r²SCAN molecular dynamics gives one impact of a neutral 25 eV He atom on initially adsorbate-free p(2×2) asymmetric-dimer Si(100) slab with F added at an areal density of 13.5 nm⁻² (projectile launched perpendicular to the surface, aimed to miss fluorine at height 1.0 Å by 0.72 Å and silicon at depth 0.2 Å by 1.81 Å, 0 K substrate, negative depths lie above the highest host atom) (remark: one trajectory, not a mean) a distance from the projectile to the nearest atom at 12.9 fs of 1.35 Å, a distance from the projectile to the nearest atom at 15.1 fs of 1.33 Å, a distance from the projectile to the nearest atom at 24 fs of 0.96 Å, a distance from the projectile to the nearest atom at 25.1 fs of 1.01 Å, a distance from the projectile to the nearest atom at 43.9 fs of 1.40 Å and a distance from the projectile to the nearest atom at 58.9 fs of 1.63 Å.
r²SCAN molecular dynamics gives one impact of a neutral 50 eV Ar atom on bare (100)-oriented MgO surface (incident along the normal, aimed at a point 0.1 Å from the highest Mg atom, on a line that passes 0.10 Å from Mg at the top and 0.09 Å from O 2.1 Å below the top, slab at 0 K, depths below the host's highest atom, negative above it) (remark: one trajectory, not a mean) a distance from the projectile to the nearest atom at 0.8 fs of 4.06 Å, a distance from the projectile to the nearest atom at 5 fs of 3.41 Å, a distance from the projectile to the nearest atom at 9.2 fs of 2.76 Å, a distance from the projectile to the nearest atom at 13.4 fs of 2.11 Å, a distance from the projectile to the nearest atom at 17.7 fs of 1.51 Å and a distance from the projectile to the nearest atom at 20.8 fs of 1.35 Å.
r²SCAN molecular dynamics predicts that one impact of a neutral 25 eV Ar atom on monoclinic HfO₂(1̄11) after fluorination to a coverage of 18.3 F/nm² (55° from the surface normal, b = 1.61 Å from F (1.2 Å above the top) and b = 1.79 Å from F (0.3 Å above the top), T_slab = 0 K, depth below the uppermost host atom, negative above) (remark: one trajectory, not a mean) has a distance from the projectile to the nearest atom at 36.9 fs of 1.89 Å, a distance from the projectile to the nearest atom at 43.4 fs of 1.98 Å, a distance from the projectile to the nearest atom at 53.5 fs of 1.66 Å, a distance from the projectile to the nearest atom at 83.9 fs of 2.40 Å, a distance from the projectile to the nearest atom at 113.8 fs of 2.63 Å and a distance from the projectile to the nearest atom at 137.8 fs of 3.65 Å.
r²SCAN molecular dynamics predicts that one impact of a neutral 25 eV He atom on F- and NH-containing amorphous Si₃N₄ after atomic rearrangement (incident along the surface normal, aim point 0.1 Å from the topmost Si, trajectory 0.69 Å from F (0.6 Å above the top) and 0.10 Å from Si (0.8 Å below the top), T = 0 K, depth measured down from the topmost host atom (negative above)) (remark: one trajectory, not a mean; a learned potential made the glass) has a distance from the projectile to the nearest atom at 11 fs of 1.63 Å, a distance from the projectile to the nearest atom at 13.3 fs of 1.40 Å, a distance from the projectile to the nearest atom at 23.9 fs of 1.34 Å, a distance from the projectile to the nearest atom at 36.4 fs of 2.77 Å, a distance from the projectile to the nearest atom at 44.9 fs of 2.61 Å and a distance from the projectile to the nearest atom at 56.1 fs of 3.18 Å.
r²SCAN molecular dynamics predicts that one impact of a neutral 25 eV Kr atom on adsorbate-free Cu(111) (θ = 0° from the surface normal, impact parameters b1 = 0.71 Å and b2 = 1.90 Å (both top-layer Cu), T_slab = 0 K, depth = 0 at the topmost host atom, negative above) (remark: one trajectory, not a mean) has a distance from the projectile to the nearest atom at 1.3 fs of 4.12 Å, a distance from the projectile to the nearest atom at 9.8 fs of 3.48 Å, a distance from the projectile to the nearest atom at 18.4 fs of 2.85 Å, a distance from the projectile to the nearest atom at 27.1 fs of 2.23 Å, a distance from the projectile to the nearest atom at 36.3 fs of 1.69 Å and a distance from the projectile to the nearest atom at 40.8 fs of 1.61 Å.
r²SCAN molecular dynamics predicts that one impact of a neutral 25 eV He atom on adsorbate-free W(100) (θ = 0° from the surface normal, impact parameters b1 = 1.81 Å and b2 = 1.89 Å (both top-layer W), T_slab = 0 K, depth = 0 at the topmost host atom, negative above) (remark: one trajectory, not a mean) has a distance from the projectile to the nearest atom at 169.1 fs of 3.92 Å.